{"formula": "bare W(110)", "case": "surface W atom (bonded to 10 W, and to 2 O and Ru of the adsorbate; 0.1 Å above the adsorbate-free surface's top heavy atom) beside reacted RuO4 (split into Ru (on W) and 4 × O (on W)), coverage 0.88 per nm²", "xc": "r2SCAN on r2SCAN+rVV10 geometries", "remark": "other products may be lower", "ground-state q_Bader(W) [e]": 0.86, "W Bader charge (core-hole state, incl. hole charge) [e]": 0.30}